First-principles data

compound & case & method & remark & zero-field splitting D (spin-spin part only) [MHz] & size of the zero-field splitting E (spin-spin part only) [MHz] \\
\hline
cubic diamond (C) & Mg$_\text{C}$-Sn$_\text{C}$ complex, charge +2, spin 1, about C3v symmetry & DD-PBE0 on HSE06 geometries & such values missed their lab check; probably depends on the cell's size; not corrected for spin contamination & 783 & 0.00 \\